optB88-vdW gives orthorhombic Rh2Nb (space group Cmmm, No. 65) a N(E) within ~0.2 eV of E_F of 0.683 states/eV per atom.
r2SCAN+SOC gives MoTiSiGe3 (space group C2) (-2.25% biaxial strain in the (010) plane, other dimensions held) a N(E) within ~0.2 eV of E_F of 0.342 states/eV per atom, a strain energy E_s of 21.89 meV per atom and an average in-plane normal stress (+ tensile, − compressive) of -11.21 GPa.
r2SCAN+SOC gives hexagonal SnGe (space group P-6m2, No. 187) (uniaxial [0001] strain of +1.5%) a N(E) within ~0.2 eV of E_F of 0.031 states/eV per atom, a strain energy E_s of 2.331 meV per atom and a uniaxial stress σ (positive in tension) of 1.718 GPa.
LDA predicts that C54-TiSi2 has a N(E) within ~0.2 eV of E_F of 0.374 states/eV per atom.